Simulation summary

Q: What does HSE06 hybrid DFT give for TiTaO4 in Cmc21?
A: The largest atomic spin magnetic moment is 0.905 μ_B.

Q: What does HSE06+D3 give for C5H8Te3 in C2/c (at 4 GPa)?
A: The calculated E_g^dir is 1.029 eV and the orientationally averaged effective hole mass (harmonic average) is 0.639 mₑ.